ZrCdN2 in R-3m, S replacing N (SN), site fraction 1/14 by PBE (remark: doubtful: it includes the strain energy of another functional's geometry) => substitutional energy 0.44 eV
TiCdCl6, Hf replacing Ti (HfTi) in a sheet, site fraction 1/4 by r2SCAN (remark: doubtful: it includes the strain energy of another functional's geometry) => substitutional energy -1.81 eV
AlGaIn2As2P2 in P1, Pb replacing In (PbIn) (site 1 of 4), site fraction 1/8 by PET-MAD-S 1.6+D3(BJ) (machine-learned potential) => substitutional energy 1.34 eV
Cu2YLaSb4 in P4mm, Ba replacing La (BaLa), site fraction 1/4 by PBEsol (remark: doubtful) => substitutional energy 0.99 eV
TaVC in P-3m1, Mo substituting for V, 1 in 8 by r2SCAN => substitutional energy 0.35 eV
ordered Ge0.2Si0.8C in I-4, Ga replacing Ge (GaGe), site fraction 1/4 by PBEsol => substitutional energy 1.31 eV
Mo3S4SeTe in Cm, I replacing S (IS) (site 1 of 4), site fraction 1/20 by MACE-MPA-0 (machine-learned potential) (remark: doubtful: it includes the strain energy of another functional's geometry) => substitutional energy 1.43 eV
ordered Sc0.75In0.25N in Pmmm, C replacing N (CN) (site 3 of 5), site fraction 1/16 by SevenNet-l3i5 (machine-learned potential) => substitutional energy 2.24 eV
CuS2 (copper disulfide) in Pa-3, P replacing S (PS), site fraction 1/16 by PET-OMAD-S (machine-learned potential) => substitutional energy 0.28 eV
SrPtSi in P213, La substituting for Sr, 1 in 8 by PBEsol => substitutional energy -0.46 eV
4H-zinc sulfide, Au replacing Zn (AuZn) (site 1 of 2), site fraction 1/16 by PBEsol (remark: doubtful: it includes the strain energy of another functional's geometry) => substitutional energy 2.62 eV
AlNbO4 (aluminum niobate) in Pbcn, Zn replacing Al (ZnAl), site fraction 1/8 by r2SCAN => substitutional energy 6.39 eV
ordered Ge2.5Si0.5N4 in Pm, Al replacing Ge (AlGe) (site 1 of 5), site fraction 1/10 by SevenNet-l3i5 (machine-learned potential) => substitutional energy -1.36 eV
rock-salt rubidium iodide in Fm-3m, Br replacing I (BrI), site fraction 1/16 by PBE => substitutional energy -0.40 eV
InGa3Te4 in P3m1, Sn substituting for In, 1 in 4 by PBE+D3(BJ) => substitutional energy 0.70 eV
Sn2HgAg5 in Pm, Cd replacing Sn (CdSn) (site 1 of 2), site fraction 1/8 by PET-MAD-S 1.6 (machine-learned potential) => substitutional energy -0.39 eV